Relaxed structures from a DFT study of an ordered monolayer of the phosphonic acid C6H6F9O3P (R-PO(OH)2 → RPO3H* + H*, R = 1H,1H,2H,2H-perfluorohexyl, H* on a surface anion) on bare GaN(10-10)

They can include metastable forms, forms that only their symmetry keeps from distorting, and reference structures, such as a clean host or a free molecule. Many lattices were held, and may come from another functional. Learned potentials proposed many of the starting structures, and made any amorphous part.

A slab (6 C, 9 F, 16 Ga, 6 H, 16 N, 3 O and 1 P atoms), relaxed in rev-vdW-DF2 with the first 16 atoms held:
57
Lattice="5.5842 3.0316 0 -2.4687 4.5474 0 0 0 42" pbc="T T F"
N 0.464 2.475 1
N 3.256 3.991 1
Ga 1.319 0.9 1.248
Ga 4.111 2.416 1.248
Ga -1.228 2.262 1.797
Ga 1.564 3.777 1.797
N -2.155 3.97 1.881
N 0.637 5.486 1.881
N -0.935 1.723 3.729
N 1.857 3.239 3.729
Ga -0.011 0.02 3.779
Ga 2.781 1.536 3.779
Ga 0.163 3.03 4.622
Ga 2.955 4.546 4.622
N -0.769 4.747 4.649
N 2.023 6.263 4.649
Ga 1.401 0.769 6.509
Ga 4.177 2.276 6.51
N 0.473 2.486 6.491
N 3.242 3.989 6.493
Ga -1.232 2.272 7.394
Ga 1.555 3.791 7.45
N -2.164 3.988 7.412
N 0.621 5.513 7.468
Ga -0.002 0.006 9.249
N -0.924 1.709 9.222
Ga 2.781 1.534 9.329
N 1.854 3.236 9.331
Ga 0.135 3.008 10.208
Ga 2.984 4.56 10.188
N -0.768 4.72 10.167
N 2.042 6.25 10.159
H -1.031 4.916 11.155
H 2.034 6.57 11.152
O 3.445 4.247 11.946
O 0.163 2.428 11.966
P 4.87 4.322 12.632
O 3.1 7.536 12.558
H -1.314 2.964 14.175
H 2.45 4.251 14.318
C 4.519 4.928 14.291
H -0.144 1.808 14.89
C 3.355 4.17 14.942
H 3.591 3.103 15.073
F 2.802 6.114 16.2
F 0.697 4.457 16.258
C 3.048 4.753 16.305
F 1.933 2.745 16.938
C 1.804 4.11 16.996
F 4.133 4.606 17.142
F -0.843 4.525 18.476
C 1.572 4.516 18.487
F 1.598 5.878 18.584
F 0.168 2.681 19.129
C 0.231 4.029 19.127
F 2.581 3.996 19.244
F 0.191 4.465 20.409

A slab (6 C, 9 F, 16 Ga, 6 H, 16 N, 3 O and 1 P atoms), relaxed in rev-vdW-DF2 with the first 16 atoms held:
57
Lattice="0.3234 6.0632 0 -5.2608 3.0316 0 0 0 42" pbc="T T F"
N -4.797 5.507 1
N -2.005 7.022 1
Ga -3.942 3.932 1.248
Ga -1.15 5.448 1.248
Ga -1.228 2.262 1.797
Ga -3.697 6.809 1.797
N -2.155 3.97 1.881
N -4.624 8.518 1.881
N -0.935 1.723 3.729
N -3.404 6.27 3.729
Ga -0.011 0.02 3.779
Ga -2.48 4.567 3.779
N -3.561 3.231 4.649
N -0.769 4.747 4.649
Ga -5.098 6.062 4.622
Ga -2.306 7.578 4.622
Ga -3.872 3.797 6.508
Ga -1.075 5.315 6.509
N -4.805 5.512 6.496
N -2.004 7.032 6.494
Ga -1.234 2.271 7.441
N -2.165 3.986 7.421
Ga -3.707 6.832 7.411
N -4.643 8.553 7.452
N -3.398 6.264 9.24
Ga -0.012 0.022 9.312
N -0.937 1.724 9.33
Ga -2.477 4.558 9.255
N -0.769 4.731 10.148
N -3.549 3.218 10.152
Ga -5.079 6.08 10.199
Ga -2.33 7.569 10.214
H -3.561 3.545 11.143
H -1.032 4.914 11.14
O -4.626 5.823 11.977
O -2.351 7.045 12
O -2.468 4.526 12.437
P -3.178 5.844 12.611
H -4.66 8.021 13.85
C -3.471 6.238 14.338
H -3.407 2.312 14.611
C -3.937 7.678 14.608
H -4.241 5.515 14.655
H -2.556 6.004 14.9
F -0.708 0.738 15.606
F -0.612 4.034 15.821
C -4.649 7.705 15.949
C -5.242 3.057 16.539
F -4.039 3.689 16.703
F -3.926 7.005 16.891
F -1.664 2.274 17.695
F -1.667 5.568 17.716
C -0.432 6.12 17.9
C -0.972 1.47 18.531
F -5.054 5.086 18.832
F 0.252 5.38 18.821
F -1.684 1.322 19.673

A slab (6 C, 9 F, 16 Ga, 6 H, 16 N, 3 O and 1 P atoms), relaxed in rev-vdW-DF2 with the first 16 atoms held:
57
Lattice="5.5842 3.0316 0 -2.4687 4.5474 0 0 0 42" pbc="T T F"
N 0.464 2.475 1
N 3.256 3.991 1
Ga 1.319 0.9 1.248
Ga 4.111 2.416 1.248
Ga -1.228 2.262 1.797
Ga 1.564 3.777 1.797
N -2.155 3.97 1.881
N 0.637 5.486 1.881
N -0.935 1.723 3.729
N 1.857 3.239 3.729
Ga -0.011 0.02 3.779
Ga 2.781 1.536 3.779
Ga 0.163 3.03 4.622
Ga 2.955 4.546 4.622
N -0.769 4.747 4.649
N 2.023 6.263 4.649
Ga 1.384 0.761 6.51
Ga 4.192 2.286 6.51
N 0.45 2.474 6.492
N 3.265 4.003 6.494
Ga 1.557 3.788 7.396
N 0.626 5.505 7.413
Ga -1.234 2.279 7.451
N -2.171 3.999 7.469
Ga 2.786 1.523 9.249
N 1.861 3.225 9.225
Ga -0.011 0.021 9.33
N -0.932 1.728 9.332
Ga 0.191 3.05 10.208
Ga 2.929 4.529 10.191
N -0.754 4.738 10.165
N 2.022 6.238 10.162
H -0.76 5.062 11.158
H 1.76 6.432 11.151
O 2.986 3.927 11.934
O 0.65 2.78 11.985
O 0.299 6.018 12.544
P 2.091 2.816 12.626
H 1.562 4.502 14.169
C 1.885 3.455 14.297
H 4.079 3.434 14.377
H 1.077 2.91 14.804
C 3.218 3.337 15.058
F 3.452 5.666 15.479
H 3.301 2.358 15.553
F 0.14 1.107 16.099
C 3.373 4.426 16.098
F 2.284 4.477 16.942
C 4.656 4.236 16.964
F -0.355 3.485 17.328
F 4.538 3.048 17.633
C -0.598 2.32 18
F 1.751 1.791 18.165
F 3.919 5.531 18.829
C 0.648 2.04 18.907
F 0.426 0.986 19.723
F 0.878 3.133 19.669

A slab (6 C, 9 F, 16 Ga, 6 H, 16 N, 3 O and 1 P atoms), relaxed in rev-vdW-DF2 with the first 16 atoms held:
57
Lattice="5.5842 3.0316 0 -2.4687 4.5474 0 0 0 42" pbc="T T F"
N 0.464 2.475 1
N 3.256 3.991 1
Ga 1.319 0.9 1.248
Ga 4.111 2.416 1.248
Ga -1.228 2.262 1.797
Ga 1.564 3.777 1.797
N -2.155 3.97 1.881
N 0.637 5.486 1.881
N -0.935 1.723 3.729
N 1.857 3.239 3.729
Ga -0.011 0.02 3.779
Ga 2.781 1.536 3.779
Ga 0.163 3.03 4.622
Ga 2.955 4.546 4.622
N -0.769 4.747 4.649
N 2.023 6.263 4.649
Ga 1.383 0.762 6.511
Ga 4.192 2.287 6.512
N 0.448 2.474 6.492
N 3.264 4.003 6.494
Ga 1.556 3.788 7.394
N 0.625 5.506 7.415
Ga -1.236 2.279 7.451
N -2.171 4.001 7.472
N 1.858 3.226 9.222
Ga -0.011 0.024 9.334
Ga 2.786 1.526 9.25
N -0.935 1.729 9.332
Ga 0.193 3.045 10.212
Ga 2.922 4.534 10.186
N -0.749 4.737 10.176
N 2.018 6.246 10.164
H -0.78 5.069 11.162
H 1.753 6.427 11.158
O 2.926 3.981 11.943
O 0.677 2.67 11.959
P 2.099 2.829 12.645
O 0.391 6.076 12.6
H 3.009 5.234 14.098
H 0.8 4.055 14.191
C 1.737 3.484 14.292
C 2.85 4.406 14.806
H 3.804 3.867 14.926
H 1.568 2.633 14.972
F -2.071 4.072 15.807
C 2.473 4.999 16.148
F 1.259 5.664 16.061
F -0.822 2.425 16.618
C 3.52 6.033 16.676
F 2.32 4.005 17.086
F 1.326 1.101 17.813
C 3.301 6.573 18.125
F 4.545 2.628 18.185
C -1.226 4.578 18.633
F -0.008 4.007 18.736
F 3.328 5.528 19.002
F -1.607 5.007 19.859

A slab (12 C, 18 F, 40 Ga, 12 H, 40 N, 6 O and 2 P atoms), relaxed in rev-vdW-DF2 with the first 40 atoms held:
130
Lattice="-13.6372 -1.5158 0 -0.3234 -6.0632 0 0 0 42" pbc="T T F"
N -5.444 -6.62 1
N -13.497 -5.104 1
N -2.652 -5.104 1
N -10.705 -3.588 1
N -7.912 -2.072 1
Ga -12.642 -6.679 1.248
Ga -9.85 -5.163 1.248
Ga -7.057 -3.647 1.248
Ga -4.265 -2.131 1.248
Ga -1.473 -0.616 1.248
Ga -4.343 -5.317 1.797
Ga -12.396 -3.802 1.797
Ga -1.551 -3.802 1.797
Ga -9.604 -2.286 1.797
Ga -6.812 -0.77 1.797
N -10.855 -6.64 1.881
N -8.063 -5.125 1.881
N -5.271 -3.609 1.881
N -13.324 -2.093 1.881
N -2.479 -2.093 1.881
N -4.051 -5.856 3.729
N -12.104 -4.341 3.729
N -1.259 -4.341 3.729
N -9.312 -2.825 3.729
N -6.519 -1.309 3.729
Ga -11.179 -6.043 3.779
Ga -0.334 -6.043 3.779
Ga -8.387 -4.527 3.779
Ga -5.595 -3.012 3.779
Ga -2.803 -1.496 3.779
N -12.261 -7.38 4.649
Ga -5.745 -6.065 4.622
N -9.469 -5.864 4.649
Ga -2.953 -4.549 4.622
N -6.677 -4.348 4.649
Ga -11.006 -3.033 4.622
Ga -0.161 -3.033 4.622
N -3.885 -2.832 4.649
Ga -8.214 -1.517 4.622
N -1.093 -1.316 4.649
Ga -12.573 -6.81 6.506
N -5.443 -6.612 6.52
Ga -9.783 -5.302 6.507
N -13.495 -5.095 6.486
N -2.654 -5.09 6.491
Ga -6.974 -3.794 6.511
N -10.709 -3.588 6.49
Ga -4.183 -2.271 6.529
N -7.916 -2.08 6.491
Ga -1.402 -0.745 6.509
N -10.873 -6.617 7.442
Ga -4.332 -5.286 7.436
N -8.072 -5.122 7.421
Ga -12.406 -3.788 7.424
Ga -1.565 -3.763 7.414
Ga -9.619 -2.272 7.409
N -13.332 -2.072 7.423
N -2.485 -2.042 7.441
Ga -6.828 -0.78 7.416
N -5.296 -3.586 7.45
N -1.252 -4.337 9.231
N -9.308 -2.846 9.245
Ga -11.193 -6.05 9.294
Ga -0.346 -6.04 9.258
N -4.003 -5.838 9.345
Ga -8.384 -4.544 9.25
N -12.099 -4.345 9.294
N -6.545 -1.354 9.337
Ga -5.508 -3.024 9.355
Ga -2.818 -1.536 9.35
Ga -5.748 -6.051 10.005
N -9.466 -5.882 10.128
N -11.934 -1.344 10.148
N -6.658 -4.391 10.157
Ga -11.007 -3.033 10.19
Ga -0.174 -3.036 10.177
N -3.883 -2.8 10.223
Ga -8.271 -1.533 10.22
N -1.065 -1.327 10.157
Ga -2.936 -4.419 10.256
H -12.494 -7.21 11.144
H -9.504 -5.561 11.115
H -6.961 -4.229 11.147
H -1.132 -1.01 11.142
O -13.689 -5.146 11.923
O -2.286 -4.922 11.941
O -10.592 -3.392 11.972
O -8.443 -1.983 12.028
O -8.325 -4.517 12.321
P -0.882 -4.776 12.631
P -9.145 -3.281 12.583
O -13.452 -1.54 12.641
F -6.42 -6.655 12.655
F -3.582 -0.926 13.166
H -1.346 -2.077 13.575
F -3.725 -3.535 13.776
C -6.431 -6.272 13.976
F -5.917 -5.037 14.067
H -10.286 -6.999 14.222
C -1.061 -4.123 14.312
C -9.379 -3.031 14.348
H -11.337 -2.061 14.337
F -7.701 -6.273 14.415
C -1.607 -2.693 14.452
C -3.759 -1.295 14.477
H -13.663 -5.649 14.679
H -9.772 -3.983 14.741
C -3.104 -2.685 14.661
F -5.889 -2.437 14.66
C -10.311 -1.868 14.694
H -8.376 -2.886 14.78
C -5.289 -1.22 14.832
H -1.622 -4.843 14.925
H -1.156 -2.197 15.327
F -3.101 -0.382 15.259
F -11.586 -5.562 15.807
F -3.424 -3.124 15.939
F -5.427 -0.858 16.138
C -10.333 -1.646 16.194
F -12.952 -7.2 16.45
C -11.706 -6.654 16.639
F -9.094 -1.226 16.645
F -10.624 -2.819 16.86
F -13.197 -4.372 17.673
C -11.615 -6.137 18.108
F -10.528 -5.325 18.225
C -12.869 -5.326 18.58
F -0.295 -4.623 18.757
F -11.472 -7.196 18.958
F -12.586 -4.724 19.756

A slab (12 C, 18 F, 40 Ga, 12 H, 40 N, 6 O and 2 P atoms), relaxed in rev-vdW-DF2 with the first 40 atoms held:
130
Lattice="-2.1454 10.6106 0 -8.053 1.5158 0 0 0 42" pbc="T T F"
N -2.328 0.959 1
N -7.589 3.991 1
N -4.797 5.507 1
N -2.005 7.022 1
N -7.266 10.054 1
Ga -6.734 2.416 1.248
Ga -3.942 3.932 1.248
Ga -1.15 5.448 1.248
Ga -6.411 8.479 1.248
Ga -3.619 9.995 1.248
Ga -1.228 2.262 1.797
Ga -6.489 5.293 1.797
Ga -3.697 6.809 1.797
Ga -8.957 9.841 1.797
Ga -6.165 11.357 1.797
N -4.948 2.455 1.881
N -2.155 3.97 1.881
N -7.416 7.002 1.881
N -4.624 8.518 1.881
N -9.885 11.549 1.881
N -0.935 1.723 3.729
N -6.196 4.754 3.729
N -3.404 6.27 3.729
N -8.665 9.302 3.729
N -5.873 10.818 3.729
Ga -0.011 0.02 3.779
Ga -5.272 3.052 3.779
Ga -2.48 4.567 3.779
Ga -7.74 7.599 3.779
Ga -4.948 9.115 3.779
Ga -2.63 1.514 4.622
N -6.354 1.715 4.649
N -3.561 3.231 4.649
Ga -7.89 4.546 4.622
Ga -5.098 6.062 4.622
N -8.822 6.263 4.649
Ga -2.306 7.578 4.622
N -6.03 7.778 4.649
N -3.238 9.294 4.649
Ga -7.567 10.609 4.622
N -2.327 0.969 6.516
Ga -6.663 2.277 6.505
Ga -3.859 3.801 6.511
N -7.587 3.997 6.493
Ga -1.084 5.316 6.51
N -4.788 5.515 6.498
N -2.021 7.026 6.495
Ga -6.335 8.34 6.509
Ga -3.543 9.85 6.523
N -7.275 10.053 6.488
Ga -1.218 2.29 7.423
N -4.95 2.469 7.416
Ga -6.488 5.311 7.412
N -7.432 7.016 7.417
N -4.654 8.543 7.439
Ga -8.982 9.864 7.416
Ga -6.187 11.353 7.408
N -9.894 11.59 7.429
N -2.168 3.999 7.468
Ga -3.708 6.835 7.455
Ga -5.277 3.029 9.249
Ga -7.741 7.603 9.249
N -8.679 9.289 9.239
N -0.888 1.729 9.332
Ga -2.47 4.6 9.324
N -6.177 4.739 9.253
N -3.404 6.28 9.338
Ga -4.884 9.097 9.341
Ga -2.184 10.562 9.329
N -5.895 10.784 9.317
Ga -2.641 1.533 9.985
N -6.342 1.691 10.125
N -6.034 7.765 10.136
N -3.536 3.198 10.154
Ga -7.842 4.581 10.235
Ga -5.118 6.073 10.202
N -8.801 6.247 10.156
Ga -2.339 7.683 10.236
N -3.253 9.32 10.211
Ga -7.621 10.581 10.204
H -6.369 2.017 11.113
H -3.859 3.353 11.138
H -8.839 6.589 11.136
H -6.281 7.941 11.134
O -1.765 7.107 11.926
O -5.112 5.582 12.003
O -7.683 10.07 11.998
O -7.415 4.383 12.051
O -5.257 3.058 12.275
O -7.584 7.55 12.487
P -5.93 4.374 12.588
P -8.414 8.8 12.602
F -3.193 1.236 12.655
F -0.759 0.297 13.161
H -8.869 11.317 13.83
F -3.276 8.318 13.875
C -3.15 1.459 14.005
F -2.42 2.571 14.228
C -8.672 9.214 14.346
F -5.412 9.747 14.251
C -5.952 4.587 14.374
F -4.398 1.647 14.464
H -5.826 6.757 14.522
C -3.184 10.601 14.472
C -9.194 10.627 14.626
H -4.907 4.4 14.674
H -7.474 6.125 14.668
C -2.649 9.174 14.75
C -4.701 10.818 14.716
H -6.554 3.757 14.773
H -9.32 8.437 14.784
H -7.683 9.099 14.807
C -6.424 5.929 14.932
F -0.358 0.879 15.268
H -8.786 11.014 15.572
F -3.062 8.807 16.021
F -4.928 10.953 16.052
C -6.284 5.917 16.441
F -6.212 8.288 16.469
F -4.962 5.726 16.809
F -7.007 4.871 16.986
F -8.132 7.298 16.987
C -6.767 7.222 17.132
C -6.413 7.388 18.646
F -7.209 9.656 18.673
F -5.094 7.718 18.75
F -6.63 6.216 19.31
C -7.235 8.499 19.379
F -8.52 8.123 19.551
F -6.688 8.724 20.594

A slab (12 C, 18 F, 40 Ga, 12 H, 40 N, 6 O and 2 P atoms), relaxed in rev-vdW-DF2 with the first 40 atoms held:
130
Lattice="-13.6372 -1.5158 0 -0.3234 -6.0632 0 0 0 42" pbc="T T F"
N -5.444 -6.62 1
N -13.497 -5.104 1
N -2.652 -5.104 1
N -10.705 -3.588 1
N -7.912 -2.072 1
Ga -12.642 -6.679 1.248
Ga -9.85 -5.163 1.248
Ga -7.057 -3.647 1.248
Ga -4.265 -2.131 1.248
Ga -1.473 -0.616 1.248
Ga -4.343 -5.317 1.797
Ga -12.396 -3.802 1.797
Ga -1.551 -3.802 1.797
Ga -9.604 -2.286 1.797
Ga -6.812 -0.77 1.797
N -10.855 -6.64 1.881
N -8.063 -5.125 1.881
N -5.271 -3.609 1.881
N -13.324 -2.093 1.881
N -2.479 -2.093 1.881
N -4.051 -5.856 3.729
N -12.104 -4.341 3.729
N -1.259 -4.341 3.729
N -9.312 -2.825 3.729
N -6.519 -1.309 3.729
Ga -11.179 -6.043 3.779
Ga -0.334 -6.043 3.779
Ga -8.387 -4.527 3.779
Ga -5.595 -3.012 3.779
Ga -2.803 -1.496 3.779
N -12.261 -7.38 4.649
Ga -5.745 -6.065 4.622
N -9.469 -5.864 4.649
Ga -2.953 -4.549 4.622
N -6.677 -4.348 4.649
Ga -11.006 -3.033 4.622
Ga -0.161 -3.033 4.622
N -3.885 -2.832 4.649
Ga -8.214 -1.517 4.622
N -1.093 -1.316 4.649
Ga -12.56 -6.814 6.511
N -5.452 -6.607 6.516
Ga -9.781 -5.301 6.514
N -13.493 -5.097 6.491
N -2.654 -5.1 6.489
Ga -6.985 -3.796 6.521
N -10.714 -3.585 6.49
Ga -4.193 -2.255 6.508
N -7.917 -2.078 6.493
Ga -1.396 -0.75 6.505
Ga -4.347 -5.281 7.415
N -8.089 -5.112 7.426
Ga -12.395 -3.794 7.436
Ga -1.559 -3.777 7.398
N -5.269 -3.569 7.424
Ga -9.615 -2.278 7.429
N -13.333 -2.077 7.426
N -2.491 -2.057 7.443
Ga -6.848 -0.762 7.428
N -10.874 -6.615 7.456
N -1.26 -4.34 9.229
Ga -11.161 -6.047 9.32
Ga -0.331 -6.044 9.254
N -4.024 -5.858 9.326
Ga -8.363 -4.55 9.321
N -12.098 -4.342 9.317
Ga -5.622 -3.046 9.304
N -9.322 -2.853 9.256
Ga -2.794 -1.501 9.292
N -6.54 -1.343 9.332
Ga -5.831 -5.939 9.968
N -6.672 -4.348 10.126
N -3.888 -2.839 10.149
N -12.276 -7.388 10.157
N -9.45 -5.919 10.172
Ga -2.924 -4.517 10.199
Ga -11 -3.015 10.215
Ga -0.173 -3.036 10.179
N -1.08 -1.321 10.161
Ga -8.249 -1.582 10.267
H -12.495 -7.174 11.148
H -4.025 -2.587 11.139
H -9.448 -5.573 11.168
H -1.122 -1.011 11.154
O -13.771 -5.123 11.937
O -2.483 -4.693 11.995
O -10.643 -3.216 12.022
O -8.296 -2.178 12.03
O -8.642 -4.725 12.497
P -9.186 -3.336 12.641
O -0.425 -6.047 12.657
P -1.047 -4.677 12.655
F -3.25 -1.793 12.812
F -5.43 -6.019 13.497
H -1.078 -1.834 13.887
C -3.147 -2.291 14.124
H -10.144 -6.843 14.208
F -3.904 -3.434 14.167
H -11.263 -1.833 14.243
C -1.214 -3.986 14.317
F -6.039 -1.809 14.292
C -9.378 -2.915 14.386
C -1.69 -2.536 14.48
C -5.248 -0.742 14.61
H -13.825 -5.542 14.706
C -10.251 -1.689 14.662
H -8.362 -2.784 14.792
H -1.812 -4.675 14.926
H -9.808 -3.811 14.859
F -7.476 -5.498 15.145
C -3.84 -1.252 15.052
F -3.34 -6.223 15.16
H -1.552 -2.26 15.538
C -6.333 -5.962 15.687
F -11.65 -5.397 15.714
F -5.583 -4.909 16.09
C -10.368 -1.465 16.158
F -13.003 -7.058 16.318
F -3.944 -1.826 16.293
C -11.774 -6.485 16.548
F -9.161 -1.045 16.687
F -6.636 -6.719 16.763
F -10.7 -2.638 16.81
F -13.29 -4.166 17.536
C -11.752 -5.96 18.017
F -10.673 -5.145 18.182
C -13.022 -5.145 18.436
F -0.469 -4.431 18.533
F -11.649 -7.016 18.877
F -12.802 -4.574 19.64

A slab (6 C, 9 F, 24 Ga, 6 H, 24 N, 3 O and 1 P atoms), relaxed in rev-vdW-DF2 with the first 24 atoms held:
73
Lattice="8.3763 4.5474 0 -2.4687 4.5474 0 0 0 42" pbc="T T F"
N 0.464 2.475 1
N 3.256 3.991 1
N 6.048 5.507 1
Ga 1.319 0.9 1.248
Ga 4.111 2.416 1.248
Ga 6.903 3.932 1.248
Ga -1.228 2.262 1.797
Ga 1.564 3.777 1.797
Ga 4.356 5.293 1.797
N -2.155 3.97 1.881
N 0.637 5.486 1.881
N 3.429 7.002 1.881
N -0.935 1.723 3.729
N 1.857 3.239 3.729
N 4.649 4.754 3.729
Ga -0.011 0.02 3.779
Ga 2.781 1.536 3.779
Ga 5.573 3.052 3.779
Ga 0.163 3.03 4.622
Ga 2.955 4.546 4.622
N -0.769 4.747 4.649
Ga 5.747 6.062 4.622
N 2.023 6.263 4.649
N 4.815 7.778 4.649
Ga 4.178 2.274 6.508
N 0.458 2.478 6.513
Ga 6.988 3.799 6.508
N 3.251 3.991 6.488
Ga -1.074 5.303 6.53
N 6.055 5.512 6.486
Ga 1.561 3.802 7.419
Ga 4.354 5.308 7.394
Ga 7.126 6.822 7.433
N 3.421 7.019 7.404
N 0.629 5.518 7.45
N 6.197 8.54 7.458
Ga 5.587 3.036 9.238
N 4.667 4.741 9.222
N 1.875 3.23 9.317
N 7.43 6.246 9.337
Ga 2.755 1.496 9.351
Ga -2.436 4.563 9.362
Ga 0.093 3.157 10.004
N 2.04 6.248 10.132
Ga 2.985 4.57 10.167
N -0.772 4.753 10.227
Ga 5.709 6.042 10.22
N 4.818 7.751 10.152
H 2.025 6.558 11.125
H 4.548 7.939 11.141
O 3.442 4.276 11.936
O 5.703 5.504 12.01
O 3.13 7.545 12.44
P 4.865 4.304 12.606
F -0.237 3.005 13.193
F 0.703 5.393 13.367
F 0.356 0.48 13.577
H 2.924 6.001 13.885
F 2.333 3.147 14.074
F 5.695 7.566 14.232
C -0.388 3.6 14.42
C 4.573 4.665 14.369
C -1.871 4.072 14.496
C 0.685 4.725 14.564
C 3.207 5.3 14.685
H 5.381 5.335 14.693
H 4.709 3.715 14.91
C 2.128 4.246 14.878
F -0.219 2.665 15.397
F 0.296 5.578 15.561
H 3.256 5.867 15.629
F -2.181 4.532 15.728
F 2.147 3.785 16.187

A slab (6 C, 9 F, 24 Ga, 6 H, 24 N, 3 O and 1 P atoms), relaxed in rev-vdW-DF2 with the first 24 atoms held:
73
Lattice="8.3763 4.5474 0 -2.4687 4.5474 0 0 0 42" pbc="T T F"
N 0.464 2.475 1
N 3.256 3.991 1
N 6.048 5.507 1
Ga 1.319 0.9 1.248
Ga 4.111 2.416 1.248
Ga 6.903 3.932 1.248
Ga -1.228 2.262 1.797
Ga 1.564 3.777 1.797
Ga 4.356 5.293 1.797
N -2.155 3.97 1.881
N 0.637 5.486 1.881
N 3.429 7.002 1.881
N -0.935 1.723 3.729
N 1.857 3.239 3.729
N 4.649 4.754 3.729
Ga -0.011 0.02 3.779
Ga 2.781 1.536 3.779
Ga 5.573 3.052 3.779
Ga 0.163 3.03 4.622
Ga 2.955 4.546 4.622
N -0.769 4.747 4.649
Ga 5.747 6.062 4.622
N 2.023 6.263 4.649
N 4.815 7.778 4.649
Ga 4.176 2.273 6.509
N 0.463 2.481 6.512
Ga 6.986 3.799 6.509
N 3.247 3.988 6.484
Ga -1.071 5.305 6.532
N 6.052 5.512 6.486
Ga 1.565 3.803 7.427
Ga 4.346 5.306 7.388
Ga 7.128 6.825 7.42
N 3.418 7.02 7.408
N 0.631 5.519 7.462
N 6.197 8.541 7.457
Ga 5.577 3.037 9.242
N 4.651 4.737 9.212
N 1.881 3.234 9.327
N 7.434 6.25 9.317
Ga 0.032 0.019 9.36
Ga 0.294 6.045 9.367
Ga 0.094 3.155 9.996
Ga 2.992 4.566 10.206
N -0.772 4.749 10.231
Ga 5.703 6.049 10.171
N 2.048 6.25 10.166
N 4.809 7.758 10.151
H 4.56 7.942 11.145
H 2.016 6.57 11.155
O 5.713 5.488 11.928
O 3.468 4.194 11.958
P 4.895 4.338 12.636
O 3.167 7.575 12.603
H 5.323 6.963 13.928
F 7.465 5.266 14.174
C 4.537 4.971 14.306
H 3.471 5.242 14.292
F -0.944 3.55 14.481
F 1.348 2.251 14.676
C 5.324 6.217 14.734
H 4.664 4.142 15.019
C 6.747 5.922 15.157
C -0.842 2.668 15.528
H 4.831 6.681 15.605
F 1.198 4.855 15.725
C 0.678 2.505 15.841
F 6.752 5.086 16.264
C 1.357 3.752 16.496
F -1.456 3.222 16.623
F 2.686 3.502 16.618
F 0.869 1.461 16.698
F 0.862 4.001 17.725

A slab (6 C, 9 F, 24 Ga, 6 H, 24 N, 3 O and 1 P atoms), relaxed in rev-vdW-DF2 with the first 24 atoms held:
73
Lattice="8.3763 4.5474 0 -2.4687 4.5474 0 0 0 42" pbc="T T F"
N 0.464 2.475 1
N 3.256 3.991 1
N 6.048 5.507 1
Ga 1.319 0.9 1.248
Ga 4.111 2.416 1.248
Ga 6.903 3.932 1.248
Ga -1.228 2.262 1.797
Ga 1.564 3.777 1.797
Ga 4.356 5.293 1.797
N -2.155 3.97 1.881
N 0.637 5.486 1.881
N 3.429 7.002 1.881
N -0.935 1.723 3.729
N 1.857 3.239 3.729
N 4.649 4.754 3.729
Ga -0.011 0.02 3.779
Ga 2.781 1.536 3.779
Ga 5.573 3.052 3.779
Ga 0.163 3.03 4.622
Ga 2.955 4.546 4.622
N -0.769 4.747 4.649
Ga 5.747 6.062 4.622
N 2.023 6.263 4.649
N 4.815 7.778 4.649
Ga 4.181 2.277 6.51
N 0.461 2.479 6.512
Ga 6.982 3.797 6.51
N 3.251 3.991 6.485
Ga -1.072 5.304 6.53
N 6.051 5.511 6.484
Ga 1.567 3.803 7.418
Ga 4.348 5.31 7.395
Ga 7.126 6.821 7.419
N 3.417 7.024 7.421
N 0.633 5.518 7.455
N 6.197 8.539 7.456
N 4.655 4.748 9.216
Ga 5.577 3.045 9.262
N 1.881 3.23 9.315
N 7.435 6.247 9.316
Ga -2.436 4.562 9.354
Ga 0.296 6.043 9.354
Ga 0.096 3.155 9.979
Ga 2.987 4.557 10.199
N -0.769 4.748 10.222
Ga 5.72 6.044 10.2
N 2.043 6.248 10.169
N 4.814 7.757 10.171
H 1.976 6.566 11.155
H 4.587 7.989 11.156
O 3.565 4.067 11.909
O 5.813 5.318 11.921
P 4.414 5.184 12.674
O 3.674 6.49 12.717
H 5.507 3.619 14.078
C 4.813 4.453 14.268
H 3.06 3.171 14.39
H 5.328 5.23 14.856
C 3.546 3.965 14.98
H 2.822 4.782 15.117
F 2.371 6.958 16.241
F 2.283 1.64 16.336
C 3.872 3.397 16.345
C 2.632 2.764 17.047
F 1.592 3.653 16.963
F 4.383 4.372 17.177
C 2.813 2.378 18.55
F -0.676 4.745 18.575
F 1.546 6.301 18.724
F 0.477 1.934 18.878
C 1.709 1.43 19.12
F 2.797 3.519 19.297
F 1.876 1.318 20.457

A slab (6 C, 9 F, 24 Ga, 6 H, 24 N, 3 O and 1 P atoms), relaxed in rev-vdW-DF2 with the first 24 atoms held:
73
Lattice="8.3763 4.5474 0 -2.4687 4.5474 0 0 0 42" pbc="T T F"
N 0.464 2.475 1
N 3.256 3.991 1
N 6.048 5.507 1
Ga 1.319 0.9 1.248
Ga 4.111 2.416 1.248
Ga 6.903 3.932 1.248
Ga -1.228 2.262 1.797
Ga 1.564 3.777 1.797
Ga 4.356 5.293 1.797
N -2.155 3.97 1.881
N 0.637 5.486 1.881
N 3.429 7.002 1.881
N -0.935 1.723 3.729
N 1.857 3.239 3.729
N 4.649 4.754 3.729
Ga -0.011 0.02 3.779
Ga 2.781 1.536 3.779
Ga 5.573 3.052 3.779
Ga 0.163 3.03 4.622
Ga 2.955 4.546 4.622
N -0.769 4.747 4.649
Ga 5.747 6.062 4.622
N 2.023 6.263 4.649
N 4.815 7.778 4.649
Ga 1.384 0.758 6.51
Ga 4.193 2.283 6.509
N 0.452 2.471 6.483
N 3.259 3.996 6.484
N 6.053 5.515 6.51
Ga 4.516 8.338 6.533
Ga -1.226 2.288 7.436
Ga 1.549 3.789 7.383
Ga 4.341 5.31 7.412
N 0.625 5.505 7.411
N -2.16 4.005 7.467
N 3.407 7.024 7.453
Ga 2.784 1.523 9.246
N 1.849 3.218 9.203
N -0.908 1.722 9.343
N 4.653 4.735 9.299
Ga 3.152 7.596 9.355
Ga 5.879 9.078 9.375
Ga 5.678 6.183 10.006
Ga 2.922 4.528 10.139
N 2.024 6.231 10.15
Ga 0.202 3.06 10.221
N -0.746 4.743 10.177
N 4.812 7.779 10.232
H 1.806 6.449 11.14
H -0.772 5.053 11.171
O 3.046 3.813 11.822
O 0.678 2.786 11.998
P 2.124 2.826 12.631
O 0.264 6.002 12.7
F 5.001 4.862 13.286
F 3.197 6.134 13.57
F 6.678 6.781 13.877
H 1.333 4.557 14.049
F 4.952 8.17 14.043
C 1.977 3.678 14.221
C 4.059 5.27 14.214
C 5.731 7.283 14.725
H 1.457 3.001 14.917
H 4.038 3.241 14.863
C 3.326 4.082 14.853
F -1.244 4.587 15.218
C 4.83 6.125 15.271
C -1.866 3.545 15.817
H 3.135 4.349 15.904
F 5.625 5.284 16.009
F 3.897 6.681 16.117
F -0.926 2.77 16.41
F 5.686 8.578 16.771
